Simulation summary

According to r2SCAN+rVV10, AgRh3Se8 (R-3) has a ΔH_f of -0.40 eV atom⁻¹.

According to r2SCAN meta-GGA, Ca5Y3Cu8O16 (P4/mmm) has a ΔH_f of -2.15 eV atom⁻¹.